r²SCAN run on Au3CaPd2 (P6/mmm, #191) finished: worst-axis ρ_0λ = 17.3 ×10⁻¹⁶ Ω m²
r²SCAN run on Mg2Sn (Pnma) finished: R(450 nm) = 69 %, R(550 nm) = 62 %, R(633 nm) = 58 %, R(650 nm) = 57 %
r²SCAN run on Mo2GaC MAX phase (P63/mmc) finished: volume-normalized absorption cross section of a small nanosphere in water (400–700 nm) = 13 μm²/μm³, volume-normalized absorption cross section of a small nanosphere in water (700–1350 nm) = 4.4 μm²/μm³
r²SCAN run on Ti2Mo4Ge3C3 (C2/c) finished: cell volume per atom = 13.2 Å3/atom
r²SCAN run on Au3Cu2Mg2 (Cmmm, #65) finished: volume-normalized absorption cross section of a small nanosphere in water (400–700 nm) = 20 μm²/μm³, volume-normalized absorption cross section of a small nanosphere in water (700–1350 nm) = 2.5 μm²/μm³
r²SCAN + SOC run on BaO4Pb3 (P-62c, #190) finished: spin-splitting energy ΔE (VB) = 0.00 meV, conduction band spin-splitting energy = 0.00 meV
r²SCAN+U run on CaNiSnO(PO4)2 (Pnma) finished: B_0 = 78 GPa
r²SCAN run on Ca2PtRuSn4 (Amm2, #38) finished: elastic stiffness C44 = 36.6 GPa, elastic stiffness C55 = 42.1 GPa, elastic stiffness C66 = 69.2 GPa
r²SCAN run on AgK2NpO6 (I4/mmm, #139) (remark: Its Ag is formally divalent, but has no moment here. Opposed spins weren't tried, and may lie lower and have a far wider gap, so this state and its values may be false) finished: formation energy relative to the convex hull = 58 meV atom⁻¹, atomisation energy per atom = 4.48 eV atom⁻¹, theoretical density = 5.70 g/cm³, formation enthalpy with spin-orbit coupling = -1.923 eV atom⁻¹
r²SCAN run on CRhV2 (R3m, #160) finished: interband part of Im ε(ω) at a photon energy of 3 eV = 18, interband part of Im ε(ω) at a photon energy of 5 eV = 11
r²SCAN run on KEuO2 (P63/mmc) finished: EFG V_zz (K) = -3.56 ×10²¹ V/m², asymmetry parameter of the electric field gradient at K = 0.00, magnitude of the K quadrupole coupling constant = 5.20 MHz, highest-frequency K NQR line = 2.60 MHz, EFG V_zz (O) = 1.50 ×10²¹ V/m², asymmetry parameter of the electric field gradient at O = 0.00
r²SCAN+rVV10 run on F6GePt (C2/m, #12) finished: hole density-of-states effective mass = 18 m₀, effective DOS N_v (T = 300 K) = 1.9e+21 per cm³, valence-band separation E_v1 − E_v2 = 0.24 eV
r²SCAN+U+rVV10 run on Br7Fe3I (P1, #1) finished: I-projected spin moment magnitude from a calculation with spin-orbit coupling = 0.24 μ_B
r²SCAN run on Zn2SiO4-III (Pnma) finished: valence-band separation E_v1 − E_v2 = 0.09 eV
r²SCAN+rVV10 run on AsN2Se2 (C2/m, #12) finished: spectral width of the indefinite-permittivity range = 0.63 eV, mean imaginary part of the interband dielectric function from 800 to 2500 nm = 2.3
r²SCAN run on AgGaMg2 (P4/mmm, #123) finished: CIELAB lightness L* = 92, CIE a* = 0.00, color parameter b* = 11, CIELAB chroma C* = 11
r²SCAN run on PaSc2Os3 (P-3m1) finished: cell volume per atom = 17.9 Å3/atom
r²SCAN+rVV10 run on CdS (P6_3mc, #186) finished: bulk modulus divided by modulus of rigidity = 3.93, longitudinal wave speed c_L = 4.20 km/s, shear wave velocity = 1.83 km/s, mean sound velocity v_m = 2.07 km/s, Debye temperature = 210 K, κ_ph,min = 0.51 W/m·K [observed: CdS (hexagonal, point group 6mm, P63mc): longitudinal speed of sound 4500 m/s (single crystal, extensional mode), transverse speed of sound 1800 m/s (single crystal, shear mode); CdS (wurtzite, P63mc): Debye temperature 219 K (0 K)]
HSE run on Cl9K3Mn2Tl (P-3m1, #164) finished: theoretical direct gap E_g^dir = 0.65 eV
r²SCAN+rVV10 run on FrRb3I4 (Cmmm) finished: m_e* = 0.34 m₀
r²SCAN run on FeSe3TlV (P2_1/m, #11) finished: number of electrons in occupied 6s states per Tl atom = 1.9, band center ε_6s − E_VBM of occupied Tl states = -5.10 eV, number of electrons in occupied 6p states per Tl atom = 1.0, number of electrons in occupied 3d states per Fe atom = 6.4, band center ε_3d − E_VBM of occupied Fe states = -3.60 eV, number of electrons in occupied 3d states per V atom = 3.8
r²SCAN+U+rVV10 run on Br5CoCs3 (I4/mcm, #140) finished: average QTAIM atomic volume of Cs = 38.6 Å^3, average QTAIM atomic volume of Co = 13.8 Å^3, average QTAIM atomic volume of Br = 42.0 Å^3
r²SCAN run on C49 Si2Ti finished: electronic DOS at the Fermi energy = 0.24 per eV per atom
r²SCAN+U run on CaCoNpO6 (P-31c) finished: ΔE_f = -2.49 eV atom⁻¹